Computed values

compound; symmetry; case; method; remark; result; observed
PtS; P42/mmc; -; PET-OMAD-S (machine-learned potential); -; E_form -0.47 eV per atom; formation enthalpy -20.18 kcal/mol (298 K)
tetragonal InRu₂Y₃; P4/mmm, #123; -; HSE06; -; electronic density of states near the Fermi level (within about 0.4 eV) 0.405 states/eV per atom; -
cubic F₆HgMgRb₂; Fm3̄m, #225; -; PET-MAD-S 1.6 (machine-learned potential); -; "VRH shear modulus G 23.88 GPa; Young's modulus (Voigt–Reuss–Hill average) 63.95 GPa; elastic stiffness coefficient c11 104.8 GPa; elastic stiffness coefficient c12 46.87 GPa; elastic stiffness coefficient c44 20.98 GPa; VRH Poisson's ratio 0.339"; -
rhombohedral BBr₂KMg₂O₃; R32, #155; -; SevenNet-0 (machine-learned potential); -; incompressibility 23 GPa; -
monoclinic gallium germanium telluride (GaGeTe); C2/m, #12; +2.25% [100] uniaxial strain; LDA; -; calculated energy band gap 0.00 eV; -
orthorhombic Mo₂V; Cmcm, #63; -; SevenNet-0 (machine-learned potential); doubtful: it relaxed to a cell whose proportions differ from the given one's by over 8%; V/N 15.1 Å³ per atom; -
monoclinic FSe₂; C2/m, #12; -; PET-MAD-S 1.6+D3(BJ) (machine-learned potential); -; lowest q = 0 optical phonon frequency ν_opt (minus sign if imaginary) 36.01 cm^-1; -
tetragonal AsB₅N₄; I4̄, #82; -; HSE12s; -; calculated energy band gap 4.25 eV; -